Computed values

- kyanite (Al2SiO5), (100)-plane biaxial strain: -3.6%: DFT-HSE06 calculated band gap Eg 8.2 eV [expt.: unstrained Al2SiO5 (kyanite, P-1): band gap 9.4 eV (300 K, normal-incidence specular reflectance)]